Q: What does HSE06 give for Ag on C's site in C (Fd-3m) (charge -2, spin 1/2, about Cs symmetry, nucleus: Ag with 12 C at 1.90 to 2.59 Å, part of the defect, 1.91 Å from the atom with the most spin) (remark: transition-metal guests' couplings missed their lab check; the orbital term is left out, and may be large)?
A: The (A∥ − A_iso)/2 for ¹⁰⁷Ag is -38.9 MHz.